When the (001) surface of CaIrSi in P4/nmm is calculated with GGA-PBEsol, the WF is 2.51 eV.
When the (111) surface of D022 TaPd3 in I4/mmm is calculated with r²SCAN, the WF is 4.52 eV.